{"compound": "wurtzite ZnO(10-10) bearing 11.9 F per nm² after fluorination", "system": "surface Zn atom (bonded to O and 2 F, and to 2 F of the adsorbate; 2.6 Å below the adsorbate-free surface's top heavy atom) beside intact adsorbed MoF6, adsorbed at an areal density of 0.75/nm²", "method": "r2SCAN+rVV10", "remark": "the surface is metastable, as it has a lower form; partly dissociated, with a bond stretched by over 18%; at best metastable, as a reacted form is lower; a bond of the surface opens", "bond length Zn-O [Å]": 1.94, "shortest bond length Zn-F [Å]": 1.96, "longest bond length Zn-F [Å]": 2.04, "shortest bond length Zn-F (to the adsorbate) [Å]": 2.05, "longest bond length Zn-F (to the adsorbate) [Å]": 2.09}